{"formula": "the reaction Mo(C6H6)2* → Mo(cyclo[CCHCHCHCHCH])(C6H6)* + H* on Mo(321) precovered with 10.8 H per nm²", "case": "1.67 nm² cell", "xc": "rev-vdW-DF2", "remark": "this method missed its lab check on clean surfaces' barriers", "transition-state energy referenced to the vapor-phase reactant [eV]": -2.78}
{"formula": "amorphous indium zinc oxide with an atomic In:Zn ratio of 1:1", "case": "metal atom (of those within 4 Å) whose 1s level changes most at interstitial H (charge +1)", "xc": "DFT-r2SCAN", "remark": "such values missed their lab check, which had only other elements; a learned potential made the glass; some sites include a lasting rearrangement of the glass", "site-averaged magnitude of C_Q for ¹¹⁵In (14 sites with In in that position) [MHz]": 205, "¹¹⁵In C_Q magnitude (min. of 14 In sites) [MHz]": 55, "max abs(C_Q) for ¹¹⁵In over 14 sites where that atom is In [MHz]": 323, "1σ scatter of absolute ¹¹⁵In C_Q values over 14 sites occupied by In [MHz]": 83, "mean abs(C_Q) of ¹¹⁵In bonded to 5 O (5 sites) [MHz]": 244, "mean abs(C_Q) of ¹¹⁵In bonded to 6 O (8 sites) [MHz]": 174}
{"formula": "amorphous indium zinc oxide with an atomic In:Zn ratio of 1:3", "case": "O atom (neighbours Zn at 1.96 Å (which has 4 O), Zn at 2.01 Å (4 O), Zn at 2.12 Å (5 O), In at 2.13 Å (5 O)), no defects, quench #7", "xc": "DFT-r2SCAN", "remark": "not checked against measurements; a learned potential made the glass", "O 1s BE shift (initial state only) vs. mean O BE of the defect-free film [eV]": 0.48}
{"formula": "interstitial Co in amorphous La2Hf2O7", "case": "charge -1, Fermi level at the gap centre, ⟨lowest-energy site⟩ averaged over the simulation cells", "xc": "DD-PBE0 on r2SCAN geometries", "remark": "not checked against measurements; a learned potential made the glass; an electronic state is unsure", "solution energy relative to a free Co atom [eV]": 0.56}
{"formula": "a C dangling bond (backed by three Si, a C adatom on the hollow site) near the interface of SiO2 on the polar faces of 4H-SiC (model 3)", "case": "0.5 Å into the amorphous SiO2 from interface 1, the Si face, (0001), of 4H-SiC against SiO2, total charge 0, reaction: C-H → H in one of that atom's back bonds", "xc": "r2SCAN + transition-state theory with a kT/h prefactor", "remark": "one path at one site in one model; the same calculation in HSE06 missed its lab check", "order of magnitude, log10(k/s⁻¹), of the forward rate with zero-point vibrational energy correction at 125 °C": -37.0, "order of magnitude, log10(k/s⁻¹), of the forward rate with zero-point vibrational energy correction at 400 °C": -16.4}
{"formula": "adsorbate-free Ir (111) facet", "case": "surface Ir atom (bonded to 9 Ir, and to I of the adsorbate; 0.1 Å above the adsorbate-free surface's top heavy atom) beside intact adsorbed HI, adsorbed at an areal density of 0.98/nm²", "xc": "RPBE ΔSCF on r2SCAN+rVV10 geometries", "remark": "its lab check passed, but had no case like this; at best metastable, as a reacted form is lower", "Ir 4f7/2 binding energy (referenced to the Fermi level, calibrated to one measured line) [eV]": 60.57, "ΔBE(Ir 4f7/2) vs. the substrate peak [eV]": -0.24}
{"formula": "dimerized Si(100) (2×1) with a monolayer of Cl, one on each dimer atom", "case": "O atom (in CH2O; bonded to C, and to Si of the surface) of reacted HCHO (inserted into a surface Si-Si bond), adsorbed at an areal density of 0.85/nm²", "xc": "r2SCAN+rVV10", "remark": "other products may be lower", "oxygen–carbon bond length [Å]": 1.43, "adsorbate–surface O–Si bond length [Å]": 1.64, "vertical distance above the highest heavy atom of the adsorbate-free surface [Å]": -1.1}
{"formula": "beta-trisilicon tetranitride", "sg": "P6_3/m, hexagonal", "case": "Ge-P pair (Ge_Si–P_Si), charge 0, spin 1/2, about C1 symmetry, nucleus: Si with 4 N at 1.74 Å, 4.52 Å from the atom with the most spin", "xc": "DD-PBE0 on HSE06 geometries", "remark": "this charge is never the stable one", "net unpaired spin inside the atomic Voronoi polyhedron [electrons]": 0.005}
{"formula": "Ta(NtBu)(NEt2)3 adsorbed on hydroxylated β-Ga2O3(010), with 5.8 terminal OH and 5.8 bridging OH per nm²", "case": "molecularly adsorbed at 0.49 per nm²", "xc": "r2SCAN+rVV10", "remark": "at best metastable, as a reacted form is lower in r2SCAN+rVV10", "substrate deformation energy E_def,sub [eV]": 0.33, "E_def(adsorbate) [eV]": 1.06, "interaction energy between the deformed adsorbate and the deformed surface [eV]": -2.83, "E_ads,nl (nonlocal dispersion part of the adsorption energy) [eV]": -1.24}
{"formula": "Cl atom transfer from adsorbed Al(CH3)3Cl to the Al-terminated NiAl(100) surface, leaving Al(CH3)3*", "xc": "RPBE//rev-vdW-DF2", "remark": "a bond is so stretched that an adsorbate may be little more than its pieces", "intrinsic activation energy of the surface step, from the adsorbed reactant [eV]": 0.00}
{"formula": "bare monoclinic HfO2(-111)", "case": "surface Hf atom (bonded to 6 O, and to Cl of the adsorbate; 0.8 Å below the adsorbate-free surface's top heavy atom; one of 4 alike) beside reacted NbCl5 (split into Cl4Nb (on Hf and O) and Cl (on Hf)), coverage 0.76 per nm²", "xc": "r2SCAN ΔSCF on r2SCAN+rVV10 geometries", "remark": "its lab check passed, but had no case like this; its calibration, in a metal, may not carry over; other products may be lower; less sure for a transition metal in a compound", "Hf 4f7/2 core ionization energy (relative to the vacuum level of the surface with no adsorbate, calibrated using one experimental peak) [eV]": 21.61}
{"formula": "t-phase HfO2 (space group P42/nmc) with 6.25 cation% Ca and 12.5 cation% Ta", "case": "zero stress, one Hf26Ta4Ca2O64 special quasirandom structure (SQS)", "xc": "DFT-HSE06", "remark": "not checked against measurements; the tetragonal cell is distorted, and is tetragonal only on average", "smallest of the three pseudocubic lattice parameters [Å]": 5.069, "intermediate pseudocubic lattice parameter [Å]": 5.088, "longest pseudocubic lattice parameter [Å]": 5.317}